{"compound": "Mo2 Nb1", "space_group": "No. 69", "method": "PET-MAD-S 1.6 (machine-learned potential)", "E_form [eV/atom]": 0.0}